Computed values

ordered AlP0.25Sb0.75 (P-4m2) (on the lattice of Ga4PSb3) was studied in rev-vdW-DF2, where its calculated lowest direct band-gap energy E_dir equals 0.870 eV.
Within QSGW, SrMg2Bi2 (I4/mmm) (+2% biaxial strain in the (001) plane) (remark: doubtful: the step to a band edge, which was taken from another method's bands, may not hold here) is found to have a calculated lowest direct band-gap energy E_dir of 0.437 eV.
GaB3N3As (P3m1) was studied in HSE (remark: doubtful), where its calculated lowest direct band-gap energy E_dir equals 0.520 eV.
Within optPBE-vdW, ordered Sc0.5Al0.5N (I41/amd) (-0.75% biaxial strain in the (001) plane) is found to have a calculated lowest direct band-gap energy E_dir of 1.180 eV.
Ca2AlBiO6 (I4/m) (on the lattice of Sr2AlBiO6) was studied in r2SCAN0, where its calculated lowest direct band-gap energy E_dir equals 3.601 eV.
Within HSE06+D3(BJ), AuCdI3 (C2/m) is found to have a calculated lowest direct band-gap energy E_dir of 2.192 eV, a harmonic mean of the directional hole effective masses of 0.990 m0, a Hill shear modulus of 7.07 GPa, a modulus of elasticity (Hill average) of 19.42 GPa and a Poisson's ratio (Voigt–Reuss–Hill average) of 0.372.
Within rVV10, HfPt3S6Se2 (P3m1) is found to have a calculated lowest direct band-gap energy E_dir of 0.703 eV.
ordered AlAs0.4Sb0.6 (I-4m2) (on the lattice of Ga5As2Sb3) was studied in HISS+SOC, where its calculated lowest direct band-gap energy E_dir equals 1.698 eV.
ScBr3 (Pm-3m) was studied in HSE, where its calculated lowest direct band-gap energy E_dir equals 3.605 eV. When ScBr3 (R-3) is measured, the optical gap is 3.5 eV (p to d band edge, approximate, optical absorption).
PtClBr3 (Cc) was studied in vdW-DF3-opt2, where its calculated lowest direct band-gap energy E_dir equals 1.043 eV.
ordered BeCd0.5Hg0.5Se2 (I-4) was studied in HSE, where its calculated lowest direct band-gap energy E_dir equals 2.230 eV.
Within GGA-PBEsol, half-Heusler LiAlSn (F-43m) (remark: doubtful: the gap is so narrow that the bands may be crossed or inverted) is found to have a calculated lowest direct band-gap energy E_dir of 1.083 eV.